Simulation summary

With HSE06-D3(BJ)//r2SCAN+rVV10, we obtain for the etch reaction ZrF4(s) + 4 CF3COOH(g) → Zr(CF3COO)4(g) + 4 HF(g) of ZrF$_4$ bulk phase (C2/c) (remark: only r2SCAN+rVV10 has a lab check's verdict) a net reaction energy per atom removed of 3.18 eV.

Calculations on the reaction Zn* + 2 F* + 2 SiH4(g) → Zn vacancy + ZnH2(g) + 2 SiH3F(g) at a top Zn atom (originally bonded to 4 F and 1 O) on fluorinated wurtzite ZnO (10$\bar{1}$0) surface with an F coverage of 11.9 nm⁻² (1.34 nm² cell) with r2SCAN+rVV10 (remark: this method missed its lab check on which materials etch; the surface is metastable, as it has a lower form) yield a net reaction energy per atom removed of 1.50 eV.

Calculations on the reaction Al* + 3 F* + 2 H(Me2amd)(g) → Al vacancy + AlF(Me2amd)2(g) + 2 HF(g) (Me2amd = N,N'-dimethylacetamidinate) at a top Al atom (originally bonded to 4 F and 2 O) on amorphous AlOF (in a rebuilt form of the surface, 1.39 nm² cell) with HSE06-D3(BJ)//r2SCAN+rVV10 (remark: r2SCAN+rVV10 missed its lab check on which materials etch; one site of one small amorphous model) yield a net reaction energy per atom removed of 5.34 eV.

Calculations on the reaction Y* + 3 Hacac(g) → Y vacancy holding 3 H + Y(acac)3(g) at a top Y atom (originally bonded to 5 O) on pristine bixbyite Y$_2$O$_3$(111) surface (1.94 nm² cell) with RPBE//r2SCAN+rVV10 (remark: r2SCAN+rVV10 missed its lab check on which materials etch) yield a net reaction energy per atom removed of -1.55 eV.

With r2SCAN+rVV10, we obtain for the reaction Al* + 3 F* + H2(g) → Al vacancy + AlHF2(g) + HF(g) at a top Al atom (originally bonded to 3 F and 3 O) on fluorinated α-Al2O3(0001), with 10.2 F per nm² (in a rebuilt form of the surface, 1.37 nm² cell) (remark: this method missed its lab check on which materials etch; the starting site has a lower form; the surface has many rebuilt forms, and lower ones may exist) a net reaction energy per atom removed of 6.35 eV.

With HSE06-D3(BJ)//r2SCAN+rVV10, we obtain for the reaction Sn* + 4 F* + CH3OH(g) → Sn vacancy + SnF3(OCH3)(g) + HF(g) at a top Sn atom (originally bonded to 6 F) on SnF$_4$ (001) (1.65 nm² cell) (remark: r2SCAN+rVV10 missed its lab check on which materials etch) a net reaction energy per atom removed of 4.24 eV.

With HSE06-D3(BJ)//r2SCAN+rVV10, we obtain for the reaction Hf* + 4 F* + 4 Sn(acac)2(g) → Hf vacancy + Hf(acac)4(g) + 4 SnF(acac)(g) at a top Hf atom (originally bonded to 6 F) on HfF4(100) (1.52 nm² cell) (remark: r2SCAN+rVV10 missed its lab check on which materials etch) a net reaction energy per atom removed of 2.37 eV.

Calculations on the reaction Hf* + 4 F* + 2 PMe3(g) → Hf vacancy + HfF4(PMe3)2(g) at a top Hf atom (originally bonded to 5 F and 1 O) on amorphous-phase HfO$_2$, θ(F) = 6.7 nm⁻² (1.19 nm² cell) with ωB97M-V//r2SCAN+rVV10 (remark: not checked against measurements; one patch of a glass that a learned potential made; the surface is metastable, as it has a lower form) yield a net reaction energy per atom removed of 2.80 eV.

With r2SCAN+rVV10, we obtain for the reaction Al* + 3 F* + 2 H2(g) → Al vacancy + AlH2F(g) + 2 HF(g) at a top Al atom (originally bonded to 5 F) on amorphous AlF3 (1.39 nm² cell) (remark: this method missed its lab check on which materials etch; one site of one small amorphous model) a net reaction energy per atom removed of 7.86 eV.

Calculations on the reaction La* + 3 F* + SiI4(g) → La vacancy + LaF2I(g) + SiFI3(g) at a top La atom (originally bonded to 9 F) on LaF$_3$ (0001) (1.33 nm² cell) with r2SCAN+rVV10 (remark: this method missed its lab check on which materials etch) yield a net reaction energy per atom removed of 5.70 eV.

Calculations on the reaction Ni* + 2 Cl* + H(Me2amd)(g) → Ni vacancy + NiCl(Me2amd)(g) + HCl(g) (Me2amd = N,N'-dimethylacetamidinate) at a top Ni atom (originally bonded to 5 Cl) on NiCl$_2$ (10$\bar{1}$4) (1.44 nm² cell) with HSE06-D3(BJ)//r2SCAN+rVV10 (remark: r2SCAN+rVV10 missed its lab check on which materials etch) yield a net reaction energy per atom removed of 3.41 eV.

With RPBE//r2SCAN+rVV10, we obtain for the reaction Hf* + 4 F* + PMe3(g) → Hf vacancy + HfF4(PMe3)(g) at a top Hf atom (originally bonded to 6 F) on HfF$_4$ (100) (1.52 nm² cell) (remark: not checked against measurements) a net reaction energy per atom removed of 0.23 eV.

Calculations on the reaction Mg* + 2 Cl* + 2 PMe3(g) → Mg vacancy + MgCl2(PMe3)2(g) at a top Mg atom (originally bonded to 5 Cl) on MgCl$_2$ (10$\bar{1}$4) (1.56 nm² cell) with ωB97M-V//r2SCAN+rVV10 (remark: not checked against measurements) yield a net reaction energy per atom removed of 1.38 eV.

With RPBE//r2SCAN+rVV10, we obtain for the etch reaction YF3(s) + NH3(g) → YF3(NH3)(g) of bulk YF3 (Pnma) (remark: only r2SCAN+rVV10 has a lab check's verdict) a net reaction energy per atom removed of 1.50 eV.

With HSE06-D3(BJ)//r2SCAN+rVV10, we obtain for the etch reaction ScF3(s) + 3 H(Me2amd)(g) → Sc(Me2amd)3(g) + 3 HF(g) (Me2amd = N,N'-dimethylacetamidinate) of ScF$_3$ bulk phase (Pm-3m) (remark: only r2SCAN+rVV10 has a lab check's verdict) a net reaction energy per atom removed of 4.57 eV.

Calculations on the etch reaction Co(s) + 2 HCl(g) + 2 PMe3(g) → CoCl2(PMe3)2(g) + H2(g) of bulk Co crystal (P63/mmc) with RPBE//r2SCAN+rVV10 (remark: only r2SCAN+rVV10 has a lab check's verdict; another spin state is close in energy) yield a net reaction energy per atom removed of -1.21 eV.

With ωB97M-V//r2SCAN+rVV10, we obtain for the reaction La* + 3 Cl* + NH3(g) → La vacancy + LaCl3(NH3)(g) at a top La atom (originally bonded to 8 Cl) on LaCl$_3$ (10$\bar{1}$0) (1.96 nm² cell) (remark: not checked against measurements) a net reaction energy per atom removed of 4.14 eV.

Calculations on the reaction Co* + 2 Hacac(g) → Co vacancy holding 2 H + Co(acac)2(g) at a top Co atom (originally bonded to 5 O) on bare (100) facet of CoO (1.42 nm² cell) with r2SCAN+rVV10 (remark: this method missed its lab check on which materials etch; a structure isn't fully relaxed; another spin state is close in energy) yield a net reaction energy per atom removed of -0.48 eV.

With rev-vdW-DF2//r2SCAN+rVV10, we obtain for the etch reaction Cu(s) + HCl(g) + pyridine(g) → CuCl(py)(g) + 0.5 H2(g) (py = pyridine) of bulk Cu crystal (Fm-3m) (remark: only r2SCAN+rVV10 has a lab check's verdict) a net reaction energy per atom removed of -0.02 eV.

Calculations on the etch reaction CuCl2(s) + 2 pyridine(g) → CuCl2(py)2(g) (py = pyridine) of CuCl$_2$ bulk phase (C2/m) with RPBE//r2SCAN+rVV10 (remark: only r2SCAN+rVV10 has a lab check's verdict) yield a net reaction energy per atom removed of -0.69 eV.

With r2SCAN+rVV10, we obtain for the etch reaction NiO(s) + 2 HCl(g) + 2 NMe3(g) → NiCl2(NMe3)2(g) + H2O(g) of bulk NiO (Fm-3m) a net reaction energy per atom removed of -1.61 eV.

With RPBE//r2SCAN+rVV10, we obtain for the reaction Ga* + 3 F* + SiI4(g) → Ga vacancy + GaF2I(g) + SiFI3(g) at a top Ga atom (originally bonded to 3 F and 2 O) on surface-fluorinated β-Ga$_2$O$_3$(010), 11.6 F nm⁻² (1.37 nm² cell) (remark: r2SCAN+rVV10 missed its lab check on which materials etch; the surface is metastable, as it has a lower form) a net reaction energy per atom removed of 1.09 eV.

With RPBE//r2SCAN+rVV10, we obtain for the etch reaction ZnCl2(s) + CO(g) → ZnCl2(CO)(g) of ZnCl$_2$ bulk phase (Pna21) (remark: only r2SCAN+rVV10 has a lab check's verdict) a net reaction energy per atom removed of 0.43 eV.

Calculations on the reaction In* + 3 F* + 2 Zn(C2H5)2(g) → In vacancy + InF(C2H5)2(g) + 2 ZnF(C2H5)(g) at a top In atom (originally bonded to 6 F) on InF3(01-12) (1.17 nm² cell) with r2SCAN+rVV10 (remark: this method missed its lab check on which materials etch) yield a net reaction energy per atom removed of 3.89 eV.